C11H13BrN2O2 in #4 by r2SCAN+rVV10 => electron effective mass 2.20 m_e
Co(BrO4)2·6H2O in #164 by r2SCAN+rVV10 shifted to the HSE06 gap => refractive index at long wavelengths 1.60, electronic permittivity 2.56, refractive index at 589 nm 1.62, birefringence at long wavelengths 0.036, birefringence at 589 nm 0.036, Abbe number 59
SrMgNi in Immm by r²SCAN => mean Bader basin volume (Sr) 22.8 Å³, mean Bader basin volume (Mg) 17.8 Å³, mean Bader basin volume (Ni) 34.7 Å³
C4H10BrNO in #14 by r2SCAN+rVV10 => hole mass (at 2° from a) 7.4 m_e, hole mass (at 2° from the normal to the ab plane) 44 m_e, hole mass (along b) 48 m_e